DFT-PBEsol gives a random distribution of chromium vacancies in Cr3Si (space group Pm-3n, cubic) (defect site fraction 6.2/100 overall, 8% on Cr sites, spin-polarized with FM initial guess) (remark: from only one cell) a density of 6.53 g/cm³ and a volume change from the perfect crystal with as many sites (uncertain by 0.5 points or more) of -1.8 %.
r2SCAN on r2SCAN+rVV10 geometries predicts that a C atom (in COS; bonded to O and S, and to O of the surface) of reacted COS (turned into CHO2S (with OH from the slab, on Hf)) on OH-terminated m-HfO2(-111) (terminal OH: 2.3 nm⁻², bridging OH: 2.3 nm⁻²) (adsorbate coverage of 0.76 per nm²) (remark: other products may be lower; less sure, as electrons probably drifted into a level that the hole pulls down) has a Bader charge of C (with the core hole, counting its charge) of 0.26 e and an adsorbate's gain of Bader electrons with the core hole (which overstates the charge transfer) of 0.84.
r2SCAN+rVV10 predicts that a short-circuited TiN(111)/Hf0.5Zr0.5O2(001)/TiN(111) capacitor with a polar Pca2_1 film and N-terminated electrodes (8 cation planes thick, ordered alloy, rock-salt TiN strained to fit the film, abrupt single-domain model, polarization counted from cubic fluorite, with 1 O added for each outermost cation at its top interface, polarized toward the top interface) (remark: not checked against measurements; an electrode reconstructed) has an out-of-plane zero-field polarization of the structure in the film's middle (counted from cubic fluorite) of 55.8 μC/cm², an electric displacement field in the film's middle of 56.1 μC/cm² and an out-of-plane strain in the film's middle (relative to the bulk at the same in-plane lattice) of -0.1 %.
DFT-PBEsol predicts that migration of Hf along a Σ3 [1-10](111) symmetric tilt grain boundary in fcc-Cu (remark: the same calculation in r2SCAN missed its lab check) has a migration barrier of the pair of substitutional Hf and a vacancy on Cu sites (along [1-10]) of 0.70 eV and a migration barrier of the pair of substitutional Hf and a vacancy on Cu sites (along [11-2]) of 0.70 eV.
DFT-r2SCAN gives As-site F (FAs) in zinc blende GaAs (space group F-43m, cubic) (charge 0, C2v symmetry, atom: the defect's F, with 2 Ga as neighbours) an on-site force constant (stiffest axis, with all other atoms held) of 4.80 eV/Å², an on-site force constant (middle axis, with all other atoms held) of 2.56 eV/Å² and an on-site force constant (softest axis, with all other atoms held) of 1.45 eV/Å².
r2SCAN on r2SCAN+rVV10 geometries predicts that an N atom (in C9H17N2Zr; bonded to 2 C and Zr; one of 2 alike) of the adsorbed product of the step O-H* + ZrCp(NMe2)3 → O-Zr(C5H5)(NMe2)2* + HNMe2 on amorphous Ta2O5 with 4.7 OH per nm² (coverage 0.79 per nm²) (remark: one small patch, and a learned potential made the glass; the surface is metastable, as it has a lower form; the product may have lower forms) has a Bader charge of N (ground state) of -1.29 e, a Bader charge of N (with the core hole, counting its charge) of -1.21 e, an adsorbate's gain of Bader electrons with the core hole (which overstates the charge transfer) of 0.11 and a range of the initial-state N 1s shifts over the like atoms (highest less lowest) of 0.27 eV.
rev-vdW-DF2//r2SCAN+rVV10 predicts that the etch step *GaF3 + HCl(g) → *GaF3-Cl + H (on 1 O), where Cl is shared with Ga (HCl splitting its H-Cl bond) on beta-Ga2O3(010) bearing 2.9 terminal F/nm² and 8.7 bridging F/nm² after fluorination (cell area 1.37 nm²) (remark: not checked against measurements; the surface is metastable, as it has a lower form) has an activation barrier (from the adsorbed state) of 1.39 eV and a transition-state energy (relative to the separated reactants) of 0.78 eV.
RPBE//rev-vdW-DF2 predicts that Mo(C6H6)2(a) → Mo(C6H6)(a) + C6H6(a) on oxygen-precovered molybdenum (321) at 10.8 O nm⁻² (supercell area of 1.67 nm²) (remark: includes a transfer of charge that depends on the cell, and is probably overstated; an adsorbed state may be short-lived; it may split as it lands; the barrier may be far too high, as the top wasn't joined to the reactant; no saddle, as the path falls straight to the products) has an energy of the proposed path's top above the adsorbed reactant of 3.36 eV.